Ti2CSb (R-3m) was studied in HSE, where its DOS within ~0.2 eV of E_F equals 0.662 states/eV per atom and its mean Fermi velocity ⟨v_F⟩ equals 4.710 10⁵ m/s.